First-principles data

Formula  Case  Functional  Remark  Result
otherwise clean Si(001)-(2×1) surface  band of the Si-Cl stretch of Cl bonded to Si (one mode per cell) at the reacting site before the step Cl* + H* → HCl(g) (at neighbouring atoms of two dimers in one row (Si-Cl and Sn-H)), 2.4 nm² supercell  r2SCAN+rVV10  not checked against measurements  I$_{IR}$ per cell (E ⊥ surface) 29 km/mol
one Sc atom on defect-free freestanding single-layer InSe  -  HSE06+rVV10 on r2SCAN+rVV10 geometries  the same calculation in r2SCAN+rVV10 missed its lab check  transition-state energy relative to the isolated atom, for passage through the sheet -1.96 eV